When a surface Zn atom (bonded to H and 3 O; 1.7 Å below the adsorbate-free surface's top heavy atom) beside intact adsorbed SiHMe3 on bare amorphous InGaZnO4 (coverage 0.86 per nm²) is calculated with PBEsol ΔSCF on r2SCAN+rVV10 geometries (remark: its lab check passed, but had no case like this; one small patch, and a learned potential made the glass; at best metastable, as a reacted form is lower), the Zn 2p3/2 chemical shift referenced to the substrate's own Zn 2p3/2 line is 0.51 eV.
When a surface Zn atom (bonded to 4 O; 1.3 Å below the adsorbate-free surface's top heavy atom) beside the adsorbed product of the step OH* + CF3COOH → O2CCF3* + H2O on hydroxyl-covered wurtzite-type ZnO(0001) bearing 5.6 bridge-bonded OH groups per square nanometer (adsorbed at a surface density of 0.92 × 10¹⁴ per cm²) is calculated with PBEsol ΔSCF on r2SCAN+rVV10 geometries (remark: its lab check passed, but had no case like this; the slab has an unscreened polarization field; the slab's own field lowers the top's lines by roughly 0.2 eV against the substrate's; the product may have lower forms), the Zn 2p3/2 chemical shift referenced to the substrate's own Zn 2p3/2 line is 0.56 eV.